Computed values

rhombohedral Ge4STe3 (#160), +0.5% biaxial strain in the (0001) plane by hybrid DFT (HSE06) -> theoretical energy band gap 0.41 eV
tetragonal Mg2AgAlTe4 (#121), -0.5% biaxial strain in the (100) plane by r2SCAN+rVV10 -> theoretical energy band gap 2.30 eV
orthorhombic La5P4Sb (#71) by DFT (r2SCAN) -> theoretical energy band gap 0.00 eV
monoclinic LiH4PCO3 (#14), +2.4% uniaxial strain along [010] by DFT (LDA) -> theoretical energy band gap 5.62 eV
monoclinic Rh3Co4Ru (#8) by hybrid DFT (HSE06) -> theoretical energy band gap 0.00 eV
tetragonal PbGe4SiN8 (#82), -0.8% uniaxial strain along [001] by DFT (r2SCAN) -> theoretical energy band gap 1.53 eV
HgCl2 (Pnma) by HSE06+D3 -> theoretical energy band gap 4.35 eV; vs experiment: band gap 4.4 eV
rhombohedral InGaAl3Sb5 (#160), R3m order with 14% unlike pairs by hybrid DFT (HSE06) -> theoretical energy band gap 0.87 eV